Al3PAs2 in Cc; DFT-PBE (remark: doubtful: it includes the strain energy of another functional's geometry); configurational energy (Imm2 ordering taken as zero) -0.479 meV atom⁻¹
Sn2SiGeO8 in Immm; rigid-ion Morse (force field); configurational energy (Imm2 ordering taken as zero) -19.82 meV atom⁻¹
Fe3CoB4 in C2221; DFT-PBE (remark: doubtful: it includes the strain energy of another functional's geometry); configurational energy (Imm2 ordering taken as zero) 10.68 meV atom⁻¹
Ga3PAs2 in Cc; WC (remark: doubtful: it includes the strain energy of another functional's geometry); configurational energy (Imm2 ordering taken as zero) 4.611 meV atom⁻¹
In2GaN3 in Cm; SevenNet-l3i5+D3(BJ) (machine-learned potential); configurational energy (Imm2 ordering taken as zero) 13.11 meV atom⁻¹
SnGe2C3 in Cc, Cc ordering; revPBE (remark: doubtful: it includes the strain energy of another functional's geometry); configurational energy (Imm2 ordering taken as zero) -1.614 meV atom⁻¹
Al3P2As in Cc; LAK (remark: doubtful: it includes the strain energy of another functional's geometry); configurational energy (Imm2 ordering taken as zero) -0.339 meV atom⁻¹
In2GaP3 in Cm, Cm ordering; DFT-r2SCAN (remark: doubtful: it includes the strain energy of another functional's geometry); configurational energy (Imm2 ordering taken as zero) 8.585 meV atom⁻¹